Na$_{3}$Si$_{5}$B$_{36}$O$_{12}$(BO$_{3}$) [Cm] by r2SCAN+rVV10 -> formation energy per atom -1.23 eV/atom
BaBiAlS$_{4}$ [P2$_{1}$/c] by r2SCAN+rVV10 -> formation energy per atom -1.28 eV/atom
V4WO13 [Pmm2] by r2SCAN -> formation energy per atom -2.42 eV/atom
LaOs$_{2}$Si$_{2}$ [I4/mmm] by r2SCAN -> formation energy per atom -0.76 eV/atom
NaCaNiH$_{6}$ [F-43m] by r2SCAN -> formation energy per atom -0.38 eV/atom
yttrium oxytelluride [I4/mmm] by PBE -> formation energy per atom -2.96 eV/atom
NaIrPb [P4/nmm] by r2SCAN -> formation energy per atom -0.05 eV/atom
K2NaCuH6 [I4/mmm] by r2SCAN -> formation energy per atom -0.10 eV/atom